First-principles data

CdIr$_{2}$Sn$_{2}$ (P$\bar{3}$m1) by SCAN → V/N 19 Å³/atom
MgRh$_{6}$Si$_{4}$ (P$\bar{6}$m2) by DFT-PBEsol → D(E) averaged from about 0.4 eV below to about 0.4 eV above E$_{F}$ 0.374 states/eV per atom, G$_{VRH}$ 83.91 GPa, E$_{VRH}$ 222.9 GPa, elastic stiffness constant C$_{11}$ 321.0 GPa, elastic stiffness constant C$_{12}$ 153.6 GPa, elastic stiffness constant C$_{13}$ 180.2 GPa